First-principles data

crystal; symmetry; functional; result; expt.
GaZnZr6; P-6m2, hexagonal; PET-OMat-S (machine-learned potential); "elastic constant C44 50.06 GPa; Poisson's ratio (Hill average) 0.316; longitudinal speed of sound in a polycrystal 4.675 km/s; transverse speed of sound in a polycrystal 2.424 km/s; elastic Debye temperature 293.7 K"; -
Al2CuPd; P4/mmm, tetragonal; MACE-MPA-0 (machine-learned potential); "elastic constant C44 75.81 GPa; Poisson's ratio (Hill average) 0.384; longitudinal speed of sound in a polycrystal 5.269 km/s; transverse speed of sound in a polycrystal 2.290 km/s; elastic Debye temperature 321.1 K"; -
CdMn2O6Sn; R3, rhombohedral; PET-OMat-S (machine-learned potential); "elastic constant C44 43.77 GPa; Poisson's ratio (Hill average) 0.309; longitudinal speed of sound in a polycrystal 5.754 km/s; transverse speed of sound in a polycrystal 3.026 km/s; elastic Debye temperature 439.4 K"; -
C2N2TaTi3; P4/mmm, tetragonal; SevenNet-0 (machine-learned potential); "elastic constant C44 107.8 GPa; Poisson's ratio (Hill average) 0.281; longitudinal speed of sound in a polycrystal 7.715 km/s; transverse speed of sound in a polycrystal 4.258 km/s; elastic Debye temperature 650.8 K"; -
AlBaInPd; R3m, rhombohedral; PET-OMat-S (machine-learned potential); "elastic constant C44 16.86 GPa; Poisson's ratio (Hill average) 0.316; longitudinal speed of sound in a polycrystal 3.431 km/s; transverse speed of sound in a polycrystal 1.780 km/s; elastic Debye temperature 196.4 K"; -
MnNb; Pm-3m; DFT (LDA); "elastic constant C44 62.60 GPa; Poisson's ratio (Hill average) 0.337; longitudinal speed of sound in a polycrystal 6.523 km/s; transverse speed of sound in a polycrystal 3.232 km/s; elastic Debye temperature 451.3 K"; -
MoNb; Fd-3m, cubic; DFT-HSE06; "elastic constant C44 36.43 GPa; Poisson's ratio (Hill average) 0.383; longitudinal speed of sound in a polycrystal 5.758 km/s; transverse speed of sound in a polycrystal 2.507 km/s; elastic Debye temperature 332.1 K"; Nb0.5Mo0.5 (alloy, bcc, Im-3m): Debye temperature 380 K (calorimetric)
In3Ga2N4As; R3m; PET-OMAD-S (machine-learned potential); "elastic constant C44 38.77 GPa; Poisson's ratio (Hill average) 0.336; Vickers hardness (empirical estimate) 6.405 GPa; longitudinal speed of sound in a polycrystal 5.168 km/s; transverse speed of sound in a polycrystal 2.571 km/s; elastic Debye temperature 341.5 K"; -
CaTiPt2In; I-4m2; PET-MAD-S 1.6 (machine-learned potential); "elastic constant C44 25.60 GPa; Poisson's ratio (Hill average) 0.376; longitudinal speed of sound in a polycrystal 3.820 km/s; transverse speed of sound in a polycrystal 1.703 km/s; elastic Debye temperature 208.1 K"; -
MoNbTi2; Fm-3m, cubic; rev-vdW-DF2; "elastic constant C44 2.06 GPa; Poisson's ratio (Hill average) 0.475"; -
CsH2I4Rb; I422, tetragonal; PET-MAD-S 1.6 (machine-learned potential); "elastic constant C44 4.91 GPa; Poisson's ratio (Hill average) 0.256; longitudinal speed of sound in a polycrystal 2.086 km/s; transverse speed of sound in a polycrystal 1.195 km/s; elastic Debye temperature 115.5 K"; -
As2BaLiSc; I-4m2, tetragonal; MACE-MPA-0 (machine-learned potential); "elastic constant C44 11.59 GPa; Poisson's ratio (Hill average) 0.312; longitudinal speed of sound in a polycrystal 3.862 km/s; transverse speed of sound in a polycrystal 2.020 km/s; elastic Debye temperature 229.5 K"; -
ZnRhIn2; P4/mmm; SevenNet-0 (machine-learned potential); "elastic constant C44 14.36 GPa; Poisson's ratio (Hill average) 0.468; longitudinal speed of sound in a polycrystal 3.467 km/s; transverse speed of sound in a polycrystal 0.850 km/s; elastic Debye temperature 109.9 K"; -
InAsO4 (indium(III) arsenate); I41/a, tetragonal; SevenNet-l3i5 (machine-learned potential); "elastic constant C44 27.36 GPa; Poisson's ratio (Hill average) 0.362; longitudinal speed of sound in a polycrystal 5.623 km/s; transverse speed of sound in a polycrystal 2.612 km/s; elastic Debye temperature 389.4 K"; -
Na3S3SeV; R3m, rhombohedral; MACE-MPA-0 (machine-learned potential); "elastic constant C44 5.97 GPa; Poisson's ratio (Hill average) 0.329; longitudinal speed of sound in a polycrystal 3.058 km/s; transverse speed of sound in a polycrystal 1.543 km/s; elastic Debye temperature 149.7 K"; -
Al2Ba2Pt; R-3m, rhombohedral; MACE-MPA-0 (machine-learned potential); "elastic constant C44 0.45 GPa; Poisson's ratio (Hill average) 0.297"; -
NSc2; P-3m1, trigonal; SevenNet-l3i5 (machine-learned potential); "elastic constant C44 38.20 GPa; Poisson's ratio (Hill average) 0.300"; -
Ir2Nb3Zr3; R32, rhombohedral; DFT-PBEsol; "elastic constant C44 84.26 GPa; Poisson's ratio (Hill average) 0.351; longitudinal speed of sound in a polycrystal 5.033 km/s; transverse speed of sound in a polycrystal 2.414 km/s; elastic Debye temperature 309.3 K"; -
AgAu2In; P4/mmm, tetragonal; PET-MAD-S 1.6 (machine-learned potential); "elastic constant C44 19.25 GPa; Poisson's ratio (Hill average) 0.433"; -
MoNbRuZr; F-43m, cubic; DFT-PBEsol; "elastic constant C44 67.91 GPa; Drude plasma energy (mean over directions) 5.665 eV; resistivity times mean free path, ρλ (mean over directions) 8.195 10⁻¹⁶ Ω m²; Poisson's ratio (Hill average) 0.318; longitudinal speed of sound in a polycrystal 5.865 km/s; transverse speed of sound in a polycrystal 3.030 km/s"; -
GeNbRh; F-43m, cubic; DFT (LDA); "elastic constant C44 95.05 GPa; Poisson's ratio (Hill average) 0.331; longitudinal speed of sound in a polycrystal 5.875 km/s; transverse speed of sound in a polycrystal 2.952 km/s; elastic Debye temperature 384.6 K"; -
InLuN2; I41/amd, tetragonal; PET-OMAD-S (machine-learned potential); "elastic constant C44 153.4 GPa; Poisson's ratio (Hill average) 0.197; longitudinal speed of sound in a polycrystal 5.367 km/s; transverse speed of sound in a polycrystal 3.296 km/s; elastic Debye temperature 463.8 K"; -
BMg2Pt4Zn2; I4/mmm, tetragonal; PET-OMAD-S (machine-learned potential); "elastic constant C44 11.11 GPa; Poisson's ratio (Hill average) 0.405"; -
Al3As5In3P; P3m1, trigonal; MACE-MPA-0 (machine-learned potential); "elastic constant C44 23.41 GPa; Poisson's ratio (Hill average) 0.311; Vickers hardness (empirical estimate) 4.205 GPa; longitudinal speed of sound in a polycrystal 4.780 km/s; transverse speed of sound in a polycrystal 2.502 km/s; elastic Debye temperature 281.8 K"; -
F2OSeY2; R-3m, rhombohedral; SevenNet-l3i5 (machine-learned potential); "elastic constant C44 45.16 GPa; Poisson's ratio (Hill average) 0.309; longitudinal speed of sound in a polycrystal 5.527 km/s; transverse speed of sound in a polycrystal 2.906 km/s; elastic Debye temperature 384.0 K"; -
CaZnAgGa; F-43m; DFT-PBEsol; "elastic constant C44 7.00 GPa; Drude plasma energy (mean over directions) 5.861 eV; resistivity times mean free path, ρλ (mean over directions) 12.11 10⁻¹⁶ Ω m²; Poisson's ratio (Hill average) 0.438; longitudinal speed of sound in a polycrystal 3.355 km/s; transverse speed of sound in a polycrystal 1.119 km/s"; -
CuSiSr2; R3m, rhombohedral; MACE-MPA-0 (machine-learned potential); "elastic constant C44 6.96 GPa; Poisson's ratio (Hill average) 0.276"; -
ScRuRhGa; F-43m; DFT-HSE06; "elastic constant C44 81.30 GPa; Poisson's ratio (Hill average) 0.301; longitudinal speed of sound in a polycrystal 5.766 km/s; transverse speed of sound in a polycrystal 3.079 km/s; elastic Debye temperature 417.5 K"; -
Cu2Pt3Sr; P6/mmm, hexagonal; DFT-HSE06; "elastic constant C44 55.48 GPa; Poisson's ratio (Hill average) 0.290; longitudinal speed of sound in a polycrystal 4.246 km/s; transverse speed of sound in a polycrystal 2.308 km/s; elastic Debye temperature 294.8 K"; -
TiSiO4 (titanium orthosilicate); I-4m2, tetragonal; MACE-MPA-0 (machine-learned potential); "elastic constant C44 101.4 GPa; Poisson's ratio (Hill average) 0.314; longitudinal speed of sound in a polycrystal 9.302 km/s; transverse speed of sound in a polycrystal 4.842 km/s; elastic Debye temperature 740.6 K"; -
CuMgPdY; F-43m, cubic; DFT-PBEsol; "elastic constant C44 22.82 GPa; Drude plasma energy (mean over directions) 5.921 eV; resistivity times mean free path, ρλ (mean over directions) 9.721 10⁻¹⁶ Ω m²; Poisson's ratio (Hill average) 0.377; longitudinal speed of sound in a polycrystal 4.284 km/s; transverse speed of sound in a polycrystal 1.902 km/s"; -
CdKLiO2; P3m1, trigonal; MACE-MPA-0 (machine-learned potential); "elastic constant C44 25.09 GPa; Poisson's ratio (Hill average) 0.279; longitudinal speed of sound in a polycrystal 4.564 km/s; transverse speed of sound in a polycrystal 2.525 km/s; elastic Debye temperature 337.9 K"; -